DFT results

With HSE06, we obtain for In_Si in diamond cubic silicon a distance from the In atom to its nearest neighbour, Si (charge 0) of 2.48 Å, a displacement of the In atom from the lattice site (charge 0) of 0.05 Å, a distance from the In atom to its nearest neighbour, Si (charge -1) of 2.49 Å and a displacement of the In atom from the lattice site (charge -1) of 0.01 Å. With HSE06, we obtain for In_C in 4H-silicon carbide (P6_3mc, hexagonal) (at the 2b Wyckoff position with 4 Si nearest neighbours, average distance 1.88 Å) a distance from the In atom to its nearest neighbour, Si (charge +4) of 2.38 Å, a displacement of the In atom from the lattice site (charge +4) of 0.11 Å, a distance from the In atom to its nearest neighbour, Si (charge +3) of 2.37 Å, a displacement of the In atom from the lattice site (charge +3) of 0.08 Å, a distance from the In atom to its nearest neighbour, Si (charge +2) of 2.36 Å and a displacement of the In atom from the lattice site (charge +2) of 0.02 Å. With r²SCAN, we obtain for In_Si in ordered Ge0.25Si0.75 (P-4m2, tetragonal) (ordered alloy, Wyckoff position 2g with 2 Si and 2 Ge neighbors at an average distance of 2.38 Å) a distance from the In atom to its nearest neighbour, Si (charge -1) of 2.51 Å and a displacement of the In atom from the lattice site (charge -1) of 0.02 Å.